{"formula": "InAl₂P₃", "sg": "I4̄m2", "xc": "DFT-LDA", "G_VRH [GPa]": 41.75, "Young's modulus (Voigt–Reuss–Hill average) [GPa]": 107.3, "C11 [GPa]": 148.5, "C12 [GPa]": 38.22, "C13 [GPa]": 64.60}
{"formula": "Ti₂VMoSi₄", "sg": "Pmm2", "xc": "PET-OMAD-S (machine-learned potential)", "remark": "doubtful: it relaxed to a cell whose proportions differ from the given one's by over 8%", "G_VRH [GPa]": 72.87, "Young's modulus (Voigt–Reuss–Hill average) [GPa]": 190.1, "Voigt-Reuss-Hill Poisson ratio ν_VRH": 0.304, "longitudinal acoustic velocity (polycrystalline average) [km s⁻¹]": 7.010, "polycrystalline shear wave velocity [km s⁻¹]": 3.717, "θD from the mean sound velocity [K]": 513.5}
{"formula": "CuMn7C2", "sg": "P4/mmm", "xc": "MACE-MPA-0 (machine-learned potential)", "G_VRH [GPa]": 80.78, "Young's modulus (Voigt–Reuss–Hill average) [GPa]": 202.9, "C11 [GPa]": 251.3, "C12 [GPa]": 124.6, "C13 [GPa]": 53.06, "C33 [GPa]": 284.1}
{"formula": "Ti₂V₂Mn₂FeCo", "sg": "P4mm", "xc": "SevenNet-0 (machine-learned potential)", "G_VRH [GPa]": 30.20, "Young's modulus (Voigt–Reuss–Hill average) [GPa]": 86.47, "C11 [GPa]": 244.4, "C12 [GPa]": 201.5, "C13 [GPa]": 173.2, "C33 [GPa]": 314.7}
{"formula": "ordered Sn₀.₂₅Ge₁.₇₅Pb", "sg": "Cm", "xc": "MACE-MPA-0 (machine-learned potential)", "G_VRH [GPa]": 13.29, "Young's modulus (Voigt–Reuss–Hill average) [GPa]": 35.57}
{"formula": "ordered MgTe₀.₇₅Se₀.₂₅", "sg": "P4̄3m", "xc": "PET-OMat-S+D3(BJ) (machine-learned potential)", "G_VRH [GPa]": 10.94, "Young's modulus (Voigt–Reuss–Hill average) [GPa]": 30.11, "C11 [GPa]": 49.01, "C12 [GPa]": 36.20, "C44 [GPa]": 15.66, "Voigt-Reuss-Hill Poisson ratio ν_VRH": 0.376}
{"formula": "Mg₂TiGeO₆", "sg": "R3", "xc": "rigid-ion Morse (force field)", "G_VRH [GPa]": 84.62, "Young's modulus (Voigt–Reuss–Hill average) [GPa]": 218.7, "C11 [GPa]": 349.7, "C12 [GPa]": 136.4, "C13 [GPa]": 85.56, "C33 [GPa]": 284.1}
{"formula": "AlN", "measured": "shear modulus 127 GPa (ceramic, hot pressed, 1% porosity), Young's modulus 330 GPa (commercial ceramic), C11 410 GPa (wurtzite, 300 K), C12 149 GPa, C13 98.9 GPa (single crystal, ultrasonic pulse-echo)", "xc": "GGA-PBEsol", "G_VRH [GPa]": 119.3, "Young's modulus (Voigt–Reuss–Hill average) [GPa]": 298.9, "C11 [GPa]": 379.7, "C12 [GPa]": 137.2, "C13 [GPa]": 107.3}
{"formula": "HfTi₂CN₂", "sg": "P3̄m1", "xc": "PET-OMat-S (machine-learned potential)", "G_VRH [GPa]": 164.8, "Young's modulus (Voigt–Reuss–Hill average) [GPa]": 404.4, "C11 [GPa]": 464.0, "C12 [GPa]": 137.5, "C13 [GPa]": 142.7, "C33 [GPa]": 448.8}
{"formula": "ordered Nb₀.₅Ta₀.₅N", "sg": "P3̄m1", "xc": "PET-OMat-S (machine-learned potential)", "G_VRH [GPa]": 182.3, "Young's modulus (Voigt–Reuss–Hill average) [GPa]": 457.3, "C11 [GPa]": 494.5, "C12 [GPa]": 202.5, "C13 [GPa]": 182.4, "C33 [GPa]": 688.8}
{"formula": "YSc₂AlN₄", "sg": "P2/m", "xc": "r2SCAN+rVV10", "G_VRH [GPa]": 140.1, "Young's modulus (Voigt–Reuss–Hill average) [GPa]": 342.2, "Voigt-Reuss-Hill Poisson ratio ν_VRH": 0.221, "longitudinal acoustic velocity (polycrystalline average) [km s⁻¹]": 9.122, "polycrystalline shear wave velocity [km s⁻¹]": 5.457}
{"formula": "HfVN₂", "sg": "P6̄", "xc": "PET-OMat-S (machine-learned potential)", "G_VRH [GPa]": 125.1, "Young's modulus (Voigt–Reuss–Hill average) [GPa]": 321.1, "C11 [GPa]": 397.3, "C12 [GPa]": 200.9, "C13 [GPa]": 121.4, "C33 [GPa]": 540.9}